With DD-PBE0 on HSE06 geometries, we obtain for the C$_{Si}$-Pt$_{Si}$ associate in diamond cubic silicon [Fd$\bar{3}$m, no. 227] (charge -1, spin 1/2, about Cs symmetry, nucleus: Si with 4 Si at 2.35 to 2.39 Å, 5.44 Å from the atom with the most spin) (remark: the isotropic part lacks core polarization) a ²⁹Si Fermi contact term of -39.9 MHz and a ²⁹Si dipolar hyperfine coupling T (A∥ = a$_{iso}$ + 2T) of -1.92 MHz.